First-principles data

We ran r2SCAN-D4//ωB97X-D3(BJ) on gaseous BF(OH)2 (name: fluorodihydroxyborane) (remark: not checked against measurements) and found that its IE_v is 12.26 eV and its adiabatic IE is 11.74 eV. When Sb replacing Al (SbAl) in α-alumina (charge state +2, free-carrier scattering neglected, defect concentration 1 × 10²⁰ cm⁻³) is calculated with HSE06 (partly with r2SCAN force constants) + T-matrix and Boltzmann transport (remark: the same calculation in r2SCAN missed its lab check on dopants that give free carriers; the defect's scattering is probably a little low), the mean phonon relaxation rate due to defect scattering at 2 THz is 1.3 ns⁻¹, the mean phonon relaxation rate due to defect scattering at 3 THz is 10 ns⁻¹, the mean phonon relaxation rate due to defect scattering at 4 THz is 66 ns⁻¹, the mean phonon relaxation rate due to defect scattering at 6 THz is 210 ns⁻¹, the mean phonon relaxation rate due to defect scattering at 8 THz is 130 ns⁻¹ and the mean phonon relaxation rate due to defect scattering at 12 THz is 160 ns⁻¹. When Be replacing Al (BeAl) in wurtzite aluminum nitride [P6₃mc, hexagonal] (charge state -1, free-carrier scattering neglected, defect concentration 1 × 10²⁰ cm⁻³) is calculated with HSE06 (partly with r2SCAN force constants) + T-matrix and Boltzmann transport (remark: the same calculation in r2SCAN missed its lab check on dopants that give free carriers; the defect's scattering is probably a little low), the mean phonon relaxation rate due to defect scattering at 2 THz is 0.089 ns⁻¹, the mean phonon relaxation rate due to defect scattering at 3 THz is 0.49 ns⁻¹, the mean phonon relaxation rate due to defect scattering at 4 THz is 1.6 ns⁻¹, the mean phonon relaxation rate due to defect scattering at 6 THz is 8.6 ns⁻¹, the mean phonon relaxation rate due to defect scattering at 8 THz is 50 ns⁻¹ and the mean phonon relaxation rate due to defect scattering at 12 THz is 100 ns⁻¹. We ran DFT-r2SCAN on a Mn–H defect pair (Mn_Ga–Hᵢ) in wurtzite gallium nitride [P6₃mc, hexagonal] (charge 0, C3v symmetry, local vibrational mode: the highest of 3, mainly a stretch of N-H) and found that its harm. freq. is 3399 1/cm, its harmonic frequency with the defect's H replaced by D is 2473 1/cm and its harmonic vibrational frequency with one ¹⁴N atom 1.02 Å from the defect's H replaced by ¹⁵N is 3392 1/cm.